DFT results

[PBEsol] Ag₃NaS₄Zr in P4̄3m, No. 215: average electronic part of the relative permittivity = 5.399, static refractive index n(0) averaged over directions = 2.324, extraordinary minus ordinary refractive index = 0.000
[PBEsol] MgO₃V in Cmcm, No. 63, (010)-oriented surface, 10.1 Å film: calculated E_gap = 0.79 eV
[SOGGA] B2 AlRh in Pm3̄m, No. 221: DOS within ~0.4 eV of E_F = 0.330 states/eV per atom
[HSE06+D3] LiTlCl4 in C2/m, sheet, 3 layers: calculated minimum direct band gap = 3.502 eV
[WC] RuFeRhGa in F-43m, (110) surface, 6.3 Å film: magnetization M = 0.94 Bohr magnetons per atom
[r²SCAN] thortveitite-type O₇Si₂Y₂, substitutional ruthenium on the silicon site, 1 in 6 (remark: doubtful): calculated largest E_g near the Fermi energy = 2.064 eV
[r2SCAN+SOC] RuRhPt2Al4 in P4mm, (110) surface, 4.3 Å film: work function φ = 4.95 eV
[HISS] Te₂Zr in C2/m, No. 12, (100)-oriented surface, 9.5 Å film (remark: doubtful: it includes the strain energy of another functional's geometry): E_surf = 0.42 J m⁻²
[r²SCAN] PSZr in C2/m, No. 12, substitutional selenium on the sulfur site, 1 in 10: substitution energy = 0.61 eV
[r2SCAN+SOC] GaLaPd₂ in R3̄m, No. 166, (112̄0)-oriented surface, 13.1 Å film: DOS within ~0.2 eV of E_F = 0.572 states/eV per atom
[PET-OMAD-S (machine-learned potential)] Sr2Ga3 in Cmcm: average volume per atom = 27.1 Å³ per atom
[LDA] Co₃Ni in Pm3̄m, No. 221, (111)-oriented surface, 8.0 Å film (remark: doubtful): spin polarization ratio near the Fermi energy = -72.04 %
[r²SCAN] Ag₂BiCs₄P in Amm2, No. 38, neutral cesium interstitial, 32-atom cell: maximum atomic displacement in the host lattice = 1.736 angstrom
[OFR2] As₂Sc₅Se₂ in Cmce, No. 64: DOS within ~0.4 eV of E_F = 0.779 states/eV per atom
[HSEsol] HgZn2SSe2 in Cm, Sb substituting for Se (next to 2 Hg and 2 Zn), 1 in 12 (remark: doubtful: a missing or small moment may come from starting with too little spin, or none): calculated largest E_g near the Fermi energy = 0.613 eV, net spin magnetic moment per cell = 0.000 μB, highest spin magnetic moment among all atomic sites = 0.000 μB
[HSEsol] ordered AlAs₀.₂₅Sb₀.₇₅ in P3m1, No. 156, (112̄0)-oriented surface, 10.6 Å film: valence band maximum below the vacuum level = 5.43 eV